Computed values

Q: What does r2SCAN meta-GGA give for Sc2TeSe (space group P-6m2, no. 187)?
A: The interband contribution to ε2 at 3 eV is 4.4 and the interband contribution to ε2 at 5 eV is 7.4.

Q: What does r2SCAN meta-GGA give for Sc3Au (space group Pnma)?
A: The interband contribution to ε2 at 3 eV is 12 and the interband contribution to ε2 at 5 eV is 3.8.

Q: What does r2SCAN meta-GGA give for Ni6GeAs (space group P4/mmm, no. 123)?
A: The interband contribution to ε2 at 0.5 eV is 31, the interband contribution to ε2 at 0.75 eV is 22, the interband contribution to ε2 at 1 eV is 41, the interband contribution to ε2 at 1.25 eV is 65, the interband contribution to ε2 at 1.5 eV is 62 and the interband contribution to ε2 at 2 eV is 25.

Task: estimate the r2SCAN meta-GGA result for Mg2Rh3P (space group R-3m, no. 166).
Answer: interband contribution to ε2 at 0.5 eV 55, interband contribution to ε2 at 0.75 eV 43, interband contribution to ε2 at 1 eV 32, interband contribution to ε2 at 1.25 eV 24, interband contribution to ε2 at 1.5 eV 23 and interband contribution to ε2 at 2 eV 26